DFT results

Compound & Space group & System & Theory & Ionization potential (IP) [eV] \\
\hline
hexagonal diamond Sn (0001) & P6₃/mmc & film thickness: 15.2 Å, termination: H & DFT (PBEsol) & 4.42 \\